Crystal; Space group; System; Method; Remark; Core-level Sr 3d binding-energy shift (relative to Sr on Hf's site at charge -2) [eV]; Initial-state part of the Sr 3d shift (relative to Sr on Hf's site at charge -2) [eV]; Final-state (screening) part of the Sr 3d shift (relative to Sr on Hf's site at charge -2) [eV]
HfZrO4 (hafnium zirconium oxide); Pc, No. 7; Sr on the Hf site (SrHf), polar orthorhombic phase, Hf and Zr in alternate (001) planes, charge 0, atom: Sr with 8 O at 2.34 to 2.88 Å, part of the defect; r2SCAN ΔSCF; such values missed their lab check, which had only other elements; 1.26; 1.24; 0.02
monoclinic HfO2; P21/c; Sr on Hf's site next to interstitial F, charge -3, atom: Sr with 7 O at 2.31 to 2.52 Å and 1 F at 2.48 Å, part of the defect; r2SCAN ΔSCF; such values missed their lab check, which had only other elements; 0.10; 0.09; 0.01